Relaxed structures from a DFT study of interstitial W in In3AlAs4 (P-43m)

They can include metastable forms and reference structures, such as a clean host or a free molecule. Learned potentials proposed many of the starting structures, and made any amorphous part.

A periodic cell (Al6As24In18W), relaxed in r2SCAN+rVV10 with forces of up to 0.16 eV/Å left:
49
Lattice="-5.9727 -5.9727 5.9727 -5.9727 5.9727 5.9727 -5.9727 0 -11.9455" pbc="T T T"
As -7.386 1.33 -7.557
As -10.386 -1.509 -7.275
Al -5.916 0.06 -6.055
In -9.055 2.649 -6.065
In -8.672 -2.943 -5.718
As -10.83 -4.702 -4.723
As -4.596 1.521 -4.582
As -10.639 1.343 -4.481
As -7.252 -1.232 -4.446
In -3.086 0.011 -3.103
In -11.869 -2.982 -2.965
In -5.908 -2.929 -2.953
In -8.99 0.037 -2.929
In -11.887 3.096 -2.947
As -13.434 1.267 -1.705
As -10.375 4.672 -1.492
As -10.548 -1.36 -1.353
As -4.494 -1.387 -1.396
As -7.401 1.453 -1.407
As -7.307 -4.392 -1.278
As -16.38 -1.362 -1.345
Al -0.261 -0.127 -0.11
Al -5.979 0.004 0.02
In -8.957 3.023 -0.021
In -8.962 -2.88 0.077
Al -12.055 0.125 0.119
W -14.675 0.347 0.316
As -13.496 -1.698 1.227
As -10.493 1.474 1.445
As -7.418 4.536 1.441
As -7.334 -1.425 1.51
As -4.572 1.422 1.453
In -3.036 -0.105 2.929
In -11.966 -2.923 3.023
In -8.912 0.038 2.975
In -14.681 0.284 2.997
In -5.94 3.033 3.03
In -5.908 -2.985 3.106
As -7.503 -4.588 4.411
As -10.506 -1.373 4.542
As -7.359 1.408 4.557
In -9.017 -3.088 5.898
In -9.019 2.873 5.939
Al -5.982 -0.098 5.963
Al -11.977 -0.02 5.996
As -7.388 -1.61 7.296
As -10.61 1.42 7.392
As -7.501 4.396 7.371
In -8.992 -0.12 8.681

A periodic cell (Al6As24In18W, charge +3, net moment 3 μB), relaxed in HSE06 with forces of up to 0.11 eV/Å left:
49
Lattice="-5.9727 -5.9727 5.9727 -5.9727 5.9727 5.9727 -5.9727 0 -11.9455" pbc="T T T"
As -7.552 1.43 -7.448
In -8.925 -2.934 -5.991
Al -6.035 -0.004 -6.009
In -8.739 3.184 -5.825
As -10.458 1.427 -4.681
As -10.522 -4.516 -4.619
As -7.371 -1.439 -4.56
As -4.606 1.473 -4.622
In -11.949 -3.006 -3.005
In -5.947 -2.962 -2.992
In -8.902 -0.03 -3.023
In -3.064 0.087 -3.019
In -11.919 2.95 -3.031
As -10.534 -1.403 -1.487
As -13.383 1.442 -1.466
As -10.56 4.58 -1.504
As -4.531 -1.388 -1.434
As -7.399 1.457 -1.448
In -8.986 -2.973 -0.057
In -9.017 2.997 -0.084
Al -6.006 -0.002 0.008
Al -11.892 0.069 -0.041
As -7.543 4.701 1.271
As -7.422 -1.447 1.373
As -10.475 1.466 1.437
As -13.246 -1.276 1.536
As -4.59 1.451 1.541
In -2.831 -0.162 2.735
In -6.186 3.208 2.785
In -6.001 -2.934 2.943
In -8.922 -0.034 2.929
In -11.892 -2.976 3.016
In -14.965 0.081 2.98
As -7.395 -4.532 4.502
As -4.533 -1.314 4.505
As -7.291 1.42 4.495
As -13.372 1.477 4.51
W -4.499 1.488 4.468
As -4.526 4.411 4.503
As -10.465 -1.403 4.56
Al -11.917 0.068 5.917
In -8.972 2.954 5.908
In -8.965 -3.019 5.971
Al -6.063 -0.108 6.064
As -7.283 4.438 7.238
As -7.462 -1.486 7.442
As -10.506 1.449 7.409
In -8.965 0.001 8.948
Al -11.91 0.009 11.859

A periodic cell (Al6As24In18W, charge +1, net moment 1 μB), relaxed in HSE06:
49
Lattice="-5.9727 -5.9727 5.9727 -5.9727 5.9727 5.9727 -5.9727 0 -11.9455" pbc="T T T"
As -7.392 1.386 -7.49
As -10.441 -1.456 -7.305
Al -11.936 -0.012 -5.96
Al -5.907 0.088 -6.021
In -8.994 2.82 -6.029
In -8.793 -2.844 -5.762
As -10.867 -4.687 -4.656
As -7.239 -1.269 -4.472
As -10.559 1.424 -4.478
In -3.067 0.012 -3.05
In -11.928 -2.957 -2.959
In -8.911 0.068 -2.975
In -11.876 3.132 -2.98
As -13.328 1.31 -1.559
As -10.399 -1.458 -1.463
As -16.409 -1.369 -1.368
As -4.521 -1.413 -1.417
As -7.39 1.471 -1.395
As -10.404 4.641 -1.441
Al -0.247 -0.109 -0.092
Al -11.844 -0.036 -0.056
Al -5.954 0.016 0.022
In -8.953 3.007 0.019
In -8.886 -2.93 0.09
W -14.733 0.433 0.406
As -13.358 -1.547 1.259
As -10.54 -4.439 1.42
As -10.507 1.427 1.422
As -7.331 -1.401 1.508
As -4.546 1.447 1.462
As -7.416 4.541 1.469
In -8.918 0.039 2.99
In -3.021 -0.047 2.97
In -11.892 3.005 2.995
In -5.949 3.022 3.022
In -5.931 -2.981 3.084
In -11.917 -2.929 3.072
In -14.766 0.229 3.104
As -7.493 -4.559 4.452
As -10.473 -1.373 4.571
As -7.372 1.445 4.56
As -13.237 1.531 4.689
In -8.974 -3.035 5.95
Al -11.929 -0.026 6.045
In -9.025 2.907 5.952
As -7.377 -1.51 7.348
As -10.555 1.43 7.445
As -7.515 4.438 7.394
In -8.945 -0.056 8.821

A periodic cell (Al6As24In18W, charge +3, net moment 1 μB), relaxed in HSE06:
49
Lattice="-5.9727 -5.9727 5.9727 -5.9727 5.9727 5.9727 -5.9727 0 -11.9455" pbc="T T T"
As -7.554 1.439 -7.445
In -8.933 -2.942 -5.992
Al -6.035 0.001 -6.006
Al -12.021 -0.113 -5.889
In -8.757 3.189 -5.835
As -10.46 1.432 -4.681
As -10.521 -4.516 -4.606
As -7.381 -1.44 -4.563
As -4.593 1.468 -4.62
In -11.955 -3 -3.009
In -5.946 -2.962 -2.999
In -8.904 -0.029 -3.019
In -3.056 0.081 -3.015
In -11.917 2.956 -3.031
As -10.534 -1.408 -1.49
As -13.385 1.445 -1.471
As -7.396 1.454 -1.451
As -10.56 4.578 -1.496
As -4.533 -1.391 -1.439
In -8.983 -2.97 -0.057
In -9.018 2.987 -0.087
Al -5.998 0.002 0.01
Al -11.895 0.067 -0.044
As -7.544 4.697 1.266
As -7.417 -1.444 1.378
As -10.476 1.459 1.438
As -13.253 -1.283 1.531
As -4.575 1.437 1.558
In -2.828 -0.172 2.78
In -6.158 3.215 2.764
In -5.992 -2.945 2.932
In -8.918 -0.03 2.936
In -11.892 -2.982 3.005
In -14.963 0.074 2.988
As -7.399 -4.522 4.5
As -10.465 -1.41 4.55
As -4.538 -1.328 4.5
As -7.276 1.434 4.488
As -13.371 1.478 4.507
W -4.532 1.499 4.479
As -4.541 4.417 4.511
Al -11.913 0.067 5.91
In -8.967 2.965 5.901
In -8.97 -3.019 5.974
As -7.289 4.443 7.246
As -7.467 -1.478 7.438
As -10.494 1.448 7.397
In -8.971 0 8.954
Al -11.919 0.02 11.867

A periodic cell (Al6As24In18W, charge +5, net moment 1 μB), relaxed in DD-RSH-CAM with forces of up to 0.11 eV/Å left:
49
Lattice="-5.9727 -5.9727 5.9727 -5.9727 5.9727 5.9727 -5.9727 0 -11.9455" pbc="T T T"
As -7.374 1.378 -7.453
In -8.986 2.787 -5.999
In -8.997 -2.747 -5.928
Al -5.992 0.023 -5.931
As -10.501 -4.618 -4.608
As -4.544 1.458 -4.577
As -7.358 -1.409 -4.484
As -10.552 1.381 -4.483
In -11.848 3.167 -3.142
In -8.906 0.029 -2.962
In -3.051 0.003 -2.975
In -12.03 -2.834 -2.845
In -5.811 2.857 -2.82
As -10.426 -1.419 -1.416
As -4.577 -1.413 -1.428
As -13.419 1.401 -1.386
As -7.42 1.446 -1.388
As -16.476 -1.339 -1.33
As -10.571 4.497 -1.339
W -14.856 0.017 0.011
Al -11.771 0.024 0.017
Al -5.983 -0.005 0.011
Al -0.222 0.025 0.006
In -8.912 -2.972 0.05
In -8.926 2.987 0.054
As -13.424 -1.38 1.407
As -7.381 -1.416 1.45
As -1.556 -1.428 1.44
As -4.537 1.447 1.408
As -10.475 1.451 1.479
As -7.426 4.606 1.457
In -6.119 2.876 2.854
In -6.011 -2.995 2.986
In -8.903 0.004 2.993
In -3.061 0.024 2.987
In -11.913 2.979 3.003
In -14.973 0.028 3.231
As -7.465 -4.513 4.502
As -10.508 -1.358 4.54
As -4.612 -1.405 4.515
As -13.337 1.47 4.576
As -7.413 1.468 4.591
In -9.006 -2.985 5.932
In -9.029 2.99 5.94
Al -11.962 -0.012 5.983
Al -5.986 0.03 5.957
As -7.368 -1.48 7.335
As -10.569 1.457 7.389
In -8.995 -0.051 8.744

A periodic cell (Al6As24In18W, charge +4, net moment 2 μB), relaxed in DD-RSH-CAM:
49
Lattice="-5.9727 -5.9727 5.9727 -5.9727 5.9727 5.9727 -5.9727 0 -11.9455" pbc="T T T"
As -7.355 1.365 -7.47
In -8.924 -2.787 -5.994
In -8.931 2.794 -5.982
Al -5.978 0.01 -5.944
As -10.495 -4.592 -4.556
As -4.539 1.451 -4.581
As -7.359 -1.406 -4.495
As -10.535 1.377 -4.509
In -11.868 3.101 -3.117
In -8.916 0.013 -2.968
In -3.032 -0.001 -2.984
In -12.011 -2.855 -2.887
In -5.85 2.871 -2.856
As -16.468 -1.392 -1.395
As -10.436 -1.431 -1.42
As -4.569 -1.422 -1.445
As -13.383 1.399 -1.402
As -7.419 1.43 -1.395
As -10.566 4.473 -1.345
In -8.91 -2.985 0.029
W -14.939 0.007 0
Al -11.786 0.018 0.006
Al -5.973 -0.016 -0.002
Al -0.153 0.006 -0.002
In -8.921 2.979 0.051
As -13.39 -1.383 1.383
As -7.378 -1.427 1.436
As -1.511 -1.439 1.42
As -4.52 1.422 1.394
As -7.403 4.596 1.448
As -10.471 1.44 1.468
In -6.088 2.866 2.851
In -5.996 -3.003 2.976
In -8.91 -0.009 2.983
In -3.035 -0.002 2.974
In -11.921 2.969 2.99
In -14.957 -0.025 3.203
As -7.434 -4.537 4.508
As -10.506 -1.383 4.53
As -4.59 -1.422 4.512
As -13.337 1.442 4.564
As -7.401 1.448 4.572
In -8.985 -2.997 5.927
Al -5.965 0.015 5.941
In -9.003 2.993 5.924
Al -11.942 -0.013 5.973
As -7.365 -1.47 7.322
As -10.55 1.46 7.367
In -8.962 -0.014 8.751

A periodic cell (Al6As24In18W, charge +3, net moment 3 μB), relaxed in DD-RSH-CAM:
49
Lattice="-5.9727 -5.9727 5.9727 -5.9727 5.9727 5.9727 -5.9727 0 -11.9455" pbc="T T T"
As -7.557 1.43 -7.443
In -8.932 -2.934 -5.996
Al -6.038 -0.001 -6.007
In -8.733 3.193 -5.817
As -10.458 1.428 -4.689
As -10.524 -4.517 -4.618
As -7.376 -1.438 -4.563
As -4.602 1.469 -4.624
In -11.951 -3.011 -3.002
In -5.944 -2.961 -2.994
In -8.905 -0.024 -3.023
In -3.063 0.086 -3.015
In -11.913 2.946 -3.032
As -10.535 -1.404 -1.49
As -13.385 1.443 -1.468
As -10.566 4.583 -1.5
As -4.534 -1.387 -1.429
As -7.396 1.452 -1.446
In -8.985 -2.97 -0.057
In -9.02 2.994 -0.088
Al -6.002 0.002 0.012
Al -11.89 0.072 -0.047
As -7.55 4.709 1.259
As -7.417 -1.443 1.376
As -10.479 1.461 1.434
As -13.234 -1.266 1.541
As -4.586 1.444 1.553
In -2.816 -0.171 2.738
In -6.19 3.21 2.772
In -5.994 -2.934 2.945
In -8.923 -0.03 2.932
In -11.889 -2.98 3.015
In -14.965 0.081 2.984
As -7.393 -4.53 4.505
As -4.535 -1.303 4.504
As -7.284 1.422 4.494
As -13.369 1.477 4.511
W -4.501 1.491 4.469
As -4.531 4.401 4.506
As -10.466 -1.404 4.559
Al -11.914 0.07 5.915
In -8.972 2.953 5.902
In -8.972 -3.026 5.972
Al -6.075 -0.112 6.071
As -7.271 4.428 7.226
As -7.47 -1.492 7.447
As -10.505 1.45 7.407
In -8.973 -0.001 8.954
Al -11.905 0.01 11.855

A periodic cell (Al6As24In18W, charge +2, net moment 4 μB), relaxed in DD-RSH-CAM:
49
Lattice="-5.9727 -5.9727 5.9727 -5.9727 5.9727 5.9727 -5.9727 0 -11.9455" pbc="T T T"
As -7.391 1.393 -7.422
In -8.927 -2.839 -5.976
Al -11.93 0.015 -5.985
In -8.946 2.899 -5.975
Al -5.97 0.032 -5.945
As -10.607 -4.502 -4.567
As -13.306 -1.469 -4.573
As -7.353 -1.405 -4.506
As -10.512 1.409 -4.524
As -4.543 1.463 -4.543
In -5.942 -2.968 -2.951
In -8.927 0.017 -2.983
In -2.999 0.005 -3.003
In -11.848 3.072 -3.045
In -11.967 -2.9 -2.846
In -5.855 2.91 -2.814
As -13.372 1.435 -1.492
As -16.443 -1.376 -1.425
As -10.463 -1.376 -1.387
As -4.533 -1.395 -1.418
As -7.417 1.419 -1.38
As -10.509 4.555 -1.375
In -8.938 -2.955 0.045
Al -5.96 0.003 0.026
Al -0.079 0.003 -0.029
In -8.932 2.999 0.04
Al -11.881 0.03 0.056
W -14.832 0.124 0.189
As -13.279 -1.52 1.447
As -4.527 1.454 1.422
As -7.384 4.569 1.447
As -7.37 -1.42 1.455
As -10.495 1.465 1.467
In -2.989 0.009 2.948
In -5.965 -2.981 3.009
In -8.918 0.021 2.98
In -5.983 2.972 2.969
In -14.848 -0.022 3.121
As -7.421 -4.535 4.511
As -4.541 -1.391 4.52
As -10.469 -1.367 4.575
As -7.384 1.45 4.562
As -13.344 1.477 4.589
In -8.965 2.995 5.949
In -8.942 -2.991 5.963
Al -11.941 0.012 5.992
As -10.533 1.473 7.382
As -7.413 4.533 7.396
In -8.951 -0.008 8.797

A periodic cell (Al6As24In18W, charge +1, net moment 3 μB), relaxed in DD-RSH-CAM with forces of up to 0.19 eV/Å left:
49
Lattice="-5.9727 -5.9727 5.9727 -5.9727 5.9727 5.9727 -5.9727 0 -11.9455" pbc="T T T"
As -7.42 1.347 -7.46
In -8.967 -2.839 -6.021
Al -5.986 0.013 -5.959
In -8.974 2.857 -6.021
As -10.741 -4.376 -4.749
As -13.312 -1.496 -4.577
As -7.364 -1.441 -4.534
As -10.542 1.407 -4.53
As -4.611 1.471 -4.535
In -3.059 -0.016 -3.061
In -8.918 0.008 -3.032
In -11.901 3.025 -2.985
In -11.948 -2.965 -2.869
In -5.953 2.974 -2.831
As -10.438 -1.401 -1.459
As -16.409 -1.353 -1.417
As -4.566 -1.425 -1.448
As -13.414 1.381 -1.445
As -7.436 1.402 -1.393
As -10.516 4.535 -1.366
Al -0.104 0.014 -0.081
In -8.976 -2.973 0.05
Al -11.858 -0.019 -0.005
Al -5.978 -0.011 0.007
In -8.955 2.97 0.047
W -14.851 0.108 0.436
As -13.178 -1.645 1.252
As -7.388 -1.433 1.443
As -4.554 1.459 1.397
As -7.393 4.536 1.449
As -10.524 1.428 1.459
In -2.989 -0.009 2.868
In -5.984 -3.002 2.997
In -8.932 0.008 2.975
In -11.971 2.946 3.025
In -5.962 2.986 3.005
In -14.883 -0.015 3.11
As -7.48 -4.568 4.447
As -4.547 -1.376 4.457
As -10.479 -1.381 4.574
As -13.365 1.432 4.638
As -7.389 1.431 4.551
In -8.943 -3.005 5.942
In -8.975 2.988 5.927
Al -11.938 -0.009 6.011
Al -5.964 -0.015 5.953
As -10.529 1.461 7.382
As -7.39 4.503 7.36
In -8.933 -0.014 8.795

A periodic cell (Al6As24In18W), relaxed in DD-RSH-CAM:
49
Lattice="-5.9727 -5.9727 5.9727 -5.9727 5.9727 5.9727 -5.9727 0 -11.9455" pbc="T T T"
In -8.939 -0.026 -8.977
As -10.514 -1.436 -7.399
As -7.388 1.392 -7.407
In -8.977 2.949 -6.021
In -9.001 -3.025 -5.939
Al -6.027 -0.033 -5.94
As -4.555 1.394 -4.591
As -10.583 -4.573 -4.508
As -7.444 -1.459 -4.537
As -10.531 1.42 -4.549
In -12.076 -2.889 -3.1
In -6.034 -3.015 -2.984
In -8.994 -0.041 -2.986
In -2.994 -0.028 -3.03
In -5.967 2.949 -3.022
In -11.955 3.003 -3.003
W -10.511 -4.528 -1.465
As -4.572 -1.441 -1.46
As -7.424 1.417 -1.455
As -10.556 -1.474 -1.429
As -13.396 1.437 -1.436
As -10.562 4.577 -1.42
Al -11.952 0 -0.037
Al -5.974 0.011 -0.035
Al -0.039 -0.016 0.013
In -8.975 2.999 -0.034
In -8.872 -2.891 0.081
As -13.341 -1.496 1.348
As -10.55 1.44 1.405
As -4.545 1.407 1.422
As -7.41 4.506 1.423
As -7.36 -1.372 1.486
In -14.864 -0.118 2.87
In -5.968 -3.006 3.007
In -9.016 0.016 2.983
In -5.974 2.965 2.975
As -7.426 -4.569 4.527
As -10.564 -1.432 4.529
As -13.444 1.393 4.549
As -7.426 1.425 4.526
As -4.575 4.541 4.542
In -9.006 -3.015 5.923
Al -5.977 0.013 5.945
Al -12.007 -0.016 5.967
In -9.002 2.967 5.95
As -7.501 -1.372 7.323
As -10.559 1.414 7.384
As -7.433 4.508 7.371
In -9.003 0.02 8.972

A periodic cell (Al6As24In18W, charge -1, net moment 1 μB), relaxed in DD-RSH-CAM with forces of up to 0.11 eV/Å left:
49
Lattice="-5.9727 -5.9727 5.9727 -5.9727 5.9727 5.9727 -5.9727 0 -11.9455" pbc="T T T"
As -7.426 1.457 -7.402
Al -5.865 0.165 -5.992
In -8.932 -2.604 -5.886
Al -11.945 0.103 -5.938
In -8.968 2.987 -5.926
As -10.92 -4.682 -4.559
As -7.152 -1.225 -4.523
As -10.53 1.486 -4.448
In -14.846 0.009 -2.96
In -8.813 0.089 -3.024
In -11.995 -2.93 -2.944
In -3.206 -0.059 -2.92
In -11.995 3.044 -2.888
As -10.188 -1.618 -1.604
As -4.857 -1.62 -1.645
As -16.459 -1.416 -1.417
As -13.195 1.233 -1.358
As -7.334 1.504 -1.399
As -10.494 4.537 -1.333
Al -11.568 -0.208 -0.195
Al -5.848 -0.022 -0.075
In -8.724 -2.999 0.08
In -8.903 2.995 0.076
W -14.695 0.763 0.74
As -13.237 -1.37 1.232
As -10.466 -4.391 1.439
As -10.379 1.293 1.36
As -4.543 1.48 1.414
As -7.287 -1.342 1.489
As -7.44 4.591 1.534
In -12.726 2.189 2.157
In -2.982 0.049 2.936
In -5.956 -3 3.037
In -11.94 -2.854 3.012
In -5.985 2.995 3.006
In -8.877 0.021 3.064
In -14.809 0.089 3.358
As -7.481 -4.597 4.462
As -4.591 -1.295 4.517
As -10.458 -1.393 4.608
As -7.43 1.532 4.633
As -13.057 1.473 4.729
In -9.176 3.081 5.887
Al -6.159 5.843 5.884
In -8.909 -3.01 5.958
Al -11.85 -0.048 6.144
As -7.374 -1.412 7.368
As -7.514 4.445 7.399
As -10.448 1.435 7.498

A periodic cell (Al6As24In18W, charge -2), relaxed in DD-RSH-CAM with forces of up to 0.12 eV/Å left:
49
Lattice="-5.9727 -5.9727 5.9727 -5.9727 5.9727 5.9727 -5.9727 0 -11.9455" pbc="T T T"
As -7.429 1.465 -7.413
Al -5.836 0.203 -6.013
Al -11.95 0.114 -5.928
In -8.994 2.977 -5.936
In -8.929 -2.563 -5.825
As -10.947 -4.715 -4.617
As -7.101 -1.168 -4.533
As -10.547 1.496 -4.425
In -11.97 -2.961 -2.98
In -3.235 -0.038 -2.955
In -8.783 0.111 -3.041
In -14.842 -0.028 -2.939
In -12.058 2.98 -2.806
As -10.108 -1.671 -1.657
As -4.855 -1.612 -1.646
As -7.32 1.534 -1.404
As -13.221 1.122 -1.278
As -10.495 4.544 -1.344
Al -11.493 -0.275 -0.241
Al -5.852 -0.009 -0.083
In -8.678 -3.006 0.096
In -8.93 2.981 0.075
W -14.673 0.851 0.818
As -13.28 -1.304 1.118
As -10.483 -4.332 1.434
As -10.396 1.272 1.363
As -4.534 1.479 1.403
As -7.258 -1.335 1.507
As -7.458 4.577 1.532
In -12.742 2.237 2.2
In -2.972 0.042 2.927
In -12.021 -2.766 2.958
In -6 2.978 2.992
In -5.926 -2.999 3.06
In -8.881 0.018 3.065
In -14.811 0.146 3.383
As -7.49 -4.614 4.432
As -4.582 -1.271 4.538
As -4.551 4.528 4.538
As -10.465 -1.405 4.604
As -7.44 1.531 4.633
As -13.008 1.457 4.775
In -8.899 -3.017 5.935
In -9.189 3.072 5.896
Al -6.203 5.81 5.868
Al -11.828 -0.072 6.177
As -7.372 -1.42 7.36
As -7.521 4.408 7.413
As -10.432 1.415 7.523

A periodic cell (Al6As24In18W, charge -4), relaxed in DD-RSH-CAM:
49
Lattice="-5.9727 -5.9727 5.9727 -5.9727 5.9727 5.9727 -5.9727 0 -11.9455" pbc="T T T"
In -8.807 -0.021 -8.912
As -7.244 1.51 -7.435
As -10.476 -1.405 -7.346
Al -11.948 0.011 -5.945
Al -6.009 -0.017 -5.93
In -8.906 2.89 -5.9
In -9.532 -3.208 -5.582
As -7.043 -1.905 -4.783
As -11.409 -4.832 -4.734
As -13.173 -1.53 -4.445
As -10.47 1.322 -4.439
In -2.982 0.15 -3.288
W -8.35 -3.048 -3.038
In -14.797 -0.08 -2.96
In -11.255 -2.83 -2.763
In -9.053 -0.382 -2.827
In -11.951 2.872 -2.843
As -7.348 1.342 -1.583
As -10.529 4.594 -1.432
As -4.184 -1.148 -1.287
As -13.713 1.614 -1.285
As -10.93 -0.872 -0.955
In -9.044 -2.697 -0.395
In -8.937 2.898 -0.183
Al -5.915 0.061 -0.025
Al -12.387 0.376 0.398
As -10.509 -4.377 1.204
As -7.312 -1.49 1.3
As -7.402 4.496 1.287
As -4.432 1.397 1.421
As -10.432 1.532 1.492
As -13.674 -1.332 1.642
In -15.431 0.344 2.819
In -5.858 -2.951 2.949
In -11.96 -2.923 2.895
In -8.897 -0.088 2.861
In -5.956 2.936 2.883
In -11.444 3.251 3.164
As -12.955 1.33 4.202
As -7.392 -4.587 4.327
As -10.393 -1.521 4.517
As -7.395 1.379 4.47
As -4.495 4.378 4.462
Al -6.242 5.598 5.668
Al -11.891 -0.068 5.867
In -8.761 -3.042 5.989
In -8.993 2.813 5.976
As -10.52 1.276 7.415
As -7.463 4.301 7.418

A periodic cell (Al6As24In18W, charge +6), relaxed in DD-RSH-CAM:
49
Lattice="-5.9727 -5.9727 5.9727 -5.9727 5.9727 5.9727 -5.9727 0 -11.9455" pbc="T T T"
As -7.351 1.348 -7.472
In -8.962 -2.701 -5.973
In -8.957 2.717 -5.978
Al -5.982 0.022 -5.921
As -10.423 -4.612 -4.598
As -4.531 1.451 -4.581
As -7.346 -1.407 -4.476
As -10.561 1.347 -4.478
In -11.812 3.18 -3.175
In -8.903 0.019 -2.953
In -3.037 -0.014 -2.982
In -12.065 -2.795 -2.808
In -5.782 2.821 -2.797
As -16.391 -1.375 -1.374
As -10.421 -1.425 -1.4
As -4.575 -1.417 -1.445
As -13.463 1.368 -1.374
As -7.421 1.433 -1.387
As -10.59 4.469 -1.318
W -14.927 0.009 -0.002
Al -11.769 0.009 0.023
Al -5.974 -0.019 -0.004
Al -0.172 0.008 -0.028
In -8.897 -2.984 0.059
In -8.928 2.965 0.056
As -13.473 -1.374 1.375
As -7.368 -1.419 1.44
As -1.518 -1.429 1.398
As -4.518 1.428 1.376
As -7.419 4.601 1.441
As -10.489 1.438 1.48
In -6.149 2.819 2.789
In -3.036 0.018 2.948
In -5.996 -3.002 2.964
In -8.899 -0.011 2.979
In -11.914 2.97 3
In -14.94 -0.031 3.285
As -7.421 -4.534 4.486
As -10.491 -1.37 4.53
As -4.597 -1.404 4.471
As -13.317 1.461 4.583
As -7.404 1.458 4.577
In -8.984 -3.009 5.908
Al -5.963 0.022 5.918
In -9.018 2.99 5.907
Al -11.943 -0.033 5.972
As -7.33 -1.503 7.288
As -10.564 1.459 7.359
In -8.945 -0.032 8.663

A periodic cell (Al6As24In18W, charge -3, net moment 1 μB), relaxed in DD-RSH-CAM with forces of up to 0.15 eV/Å left:
49
Lattice="-5.9727 -5.9727 5.9727 -5.9727 5.9727 5.9727 -5.9727 0 -11.9455" pbc="T T T"
In -8.826 -0.021 -8.929
As -7.254 1.534 -7.488
As -10.465 -1.41 -7.35
Al -11.949 -0.001 -5.958
Al -6.011 0.016 -6.023
In -8.901 2.897 -5.924
In -9.426 -3.189 -5.626
As -11.295 -4.83 -4.791
As -7.108 -1.623 -4.549
As -13.169 -1.535 -4.451
As -10.459 1.322 -4.465
In -2.998 0.13 -3.258
W -8.323 -3.037 -3.035
In -14.796 -0.08 -2.972
In -11.927 2.896 -2.903
In -11.241 -2.866 -2.839
In -9.115 -0.323 -2.769
As -7.369 1.345 -1.559
As -10.519 4.588 -1.447
As -4.219 -1.189 -1.293
As -13.658 1.623 -1.326
As -10.965 -0.955 -0.967
In -9.08 -2.725 -0.356
In -8.929 2.918 -0.163
Al -5.941 0.031 -0.024
Al -12.393 0.357 0.366
As -10.534 -4.415 1.217
As -7.336 -1.512 1.313
As -7.408 4.487 1.326
As -4.446 1.376 1.402
As -10.428 1.476 1.448
As -13.646 -1.353 1.631
In -15.37 0.331 2.798
In -11.964 -2.949 2.907
In -8.892 -0.098 2.881
In -5.941 2.917 2.888
In -5.866 -2.959 2.964
In -11.395 3.159 3.133
As -7.413 -4.581 4.341
As -13.019 1.426 4.349
As -10.415 -1.519 4.517
As -7.392 1.379 4.473
As -4.494 4.389 4.456
Al -6.247 5.607 5.657
Al -11.895 -0.094 5.904
In -8.782 -3.038 5.998
In -8.989 2.811 5.981
As -10.525 1.281 7.421
As -7.465 4.324 7.403

A periodic cell (Al6As24In18W, charge +4), relaxed in DD-RSH-CAM:
49
Lattice="-5.9727 -5.9727 5.9727 -5.9727 5.9727 5.9727 -5.9727 0 -11.9455" pbc="T T T"
As -7.368 1.403 -7.51
In -8.961 2.904 -6.107
Al -6.008 0.022 -5.999
In -8.999 -2.872 -5.855
Al -11.964 0.034 -5.943
As -10.623 -4.789 -4.779
As -13.335 -1.491 -4.569
As -4.581 1.466 -4.621
As -7.348 -1.413 -4.521
As -10.488 1.44 -4.547
In -11.805 3.196 -3.175
In -11.879 -2.952 -2.974
In -3.114 -0.003 -3.019
In -8.879 0.057 -3.01
In -5.798 2.861 -2.813
As -10.39 -1.433 -1.481
As -4.581 -1.423 -1.403
As -13.32 1.422 -1.426
As -7.409 1.439 -1.381
As -10.508 4.557 -1.399
As -16.582 -1.176 -1.16
In -8.902 -2.955 0.046
W -14.663 0.026 0.01
Al -11.69 0.014 -0.02
Al -5.987 -0.003 0.039
Al -0.532 0.001 0.018
In -8.914 3.016 0.034
As -13.309 -1.395 1.407
As -1.692 -1.507 1.51
As -7.358 -1.437 1.482
As -10.444 1.461 1.465
As -4.563 1.463 1.453
As -7.42 4.595 1.489
In -5.987 -3.025 3.038
In -8.871 0.027 3.001
In -11.914 2.987 2.996
In -6.018 2.978 2.97
In -3.126 0.006 3.054
In -14.96 0.117 3.096
As -7.607 -4.472 4.472
As -10.526 -1.315 4.541
As -4.615 -1.45 4.614
As -13.345 1.478 4.567
As -7.386 1.486 4.609
In -9.053 -2.934 5.97
Al -11.998 -0.005 6
In -9.094 2.903 5.968
As -10.573 1.368 7.459
In -8.996 -0.144 8.87

A periodic cell (Al6As24In18W, charge +2), relaxed in DD-RSH-CAM:
49
Lattice="-5.9727 -5.9727 5.9727 -5.9727 5.9727 5.9727 -5.9727 0 -11.9455" pbc="T T T"
In -8.979 -0.01 -8.925
As -7.378 1.471 -7.46
As -10.386 -1.483 -7.279
In -9.023 2.946 -6.053
Al -11.871 0.002 -5.982
Al -5.952 0.102 -6.01
In -8.739 -2.975 -5.802
As -10.801 -4.739 -4.696
As -7.26 -1.31 -4.504
As -10.537 1.48 -4.497
In -3.071 0.024 -3.103
In -11.839 -2.959 -2.968
In -5.897 -2.935 -2.972
In -8.899 0.08 -3.025
In -11.913 3.083 -2.927
As -13.414 1.194 -1.644
As -10.382 -1.402 -1.465
As -4.503 -1.371 -1.421
As -7.378 1.441 -1.394
As -10.467 4.601 -1.375
As -16.354 -1.14 -1.321
Al -0.351 -0.088 -0.063
Al -11.812 0.017 -0.067
Al -5.93 0.031 0.041
In -8.903 3.009 0.026
In -8.852 -2.888 0.058
W -14.705 0.23 0.308
As -10.523 -4.428 1.356
As -13.257 -1.447 1.383
As -10.485 1.466 1.416
As -7.373 4.583 1.446
As -7.285 -1.402 1.51
As -4.504 1.479 1.471
In -8.875 0.068 2.959
In -5.93 3.053 3.002
In -11.82 -3.02 3.127
In -5.883 -2.975 3.098
In -14.94 0.161 3.11
As -7.499 -4.552 4.411
As -10.452 -1.335 4.545
As -13.315 1.524 4.573
As -7.32 1.48 4.566
In -8.957 -3.023 5.907
Al -11.969 0.006 5.945
In -9.007 2.941 5.934
As -7.282 -1.557 7.274
As -10.607 1.46 7.344
As -7.528 4.441 7.45
In -8.953 -0.087 8.585
